HSE06 predicts that orthorhombic La3YAs4 in No. 65 has a formation enthalpy of -1.80 eV/atom.
PBEsol gives monoclinic YInSc2B2N6 in No. 8 a formation enthalpy of -0.96 eV/atom.
LDA predicts that tetragonal AgCo2Al3 in No. 123 (remark: doubtful: it includes the strain energy of another functional's geometry) has a formation enthalpy of -0.46 eV/atom.
SOGGA predicts that rhombohedral Al4PAs2Sb in No. 160 has a formation enthalpy of -0.26 eV/atom.
r2SCAN+D3(BJ)-ATM gives Ca2In4S5O3 in Cm (remark: doubtful: it includes the strain energy of another functional's geometry) a formation enthalpy of -1.59 eV/atom.
LAK gives Nb2TiAu2 in I4/mmm a formation enthalpy of -0.10 eV/atom.
PBEsol predicts that rhombohedral SrNiSi2 in No. 166 has a formation enthalpy of -0.61 eV/atom.
optB88-vdW gives CuIn2SnBi in P3m1 a formation enthalpy of 0.11 eV/atom.
PET-OMat-S (machine-learned potential) predicts that orthorhombic Y2PtCu in No. 38 has a formation enthalpy of -0.81 eV/atom.
PET-MAD-S 1.6 (machine-learned potential) predicts that rhombohedral Sc2InAl2N5 in No. 166 has a formation enthalpy of -1.39 eV/atom.
PBEsol gives rhombohedral KCd2BO3BrCl in No. 146 a formation enthalpy of -1.66 eV/atom.
rSCAN predicts that trigonal PtPdTe4 in No. 164 has a formation enthalpy of -0.37 eV/atom.
HSE06 gives orthorhombic VSiC2 in No. 31 (remark: doubtful: it includes the strain energy of another functional's geometry) a formation enthalpy of 0.05 eV/atom.
r2SCAN predicts that Ga3AlAs3N in Pmm2 has a formation enthalpy of -0.44 eV/atom.
PBEsol predicts that monoclinic VSb4 in No. 15 has a formation enthalpy of 0.08 eV/atom.
optB88-vdW gives CsCdTlCl6 in P312 (remark: doubtful: it includes the strain energy of another functional's geometry) a formation enthalpy of -1.32 eV/atom.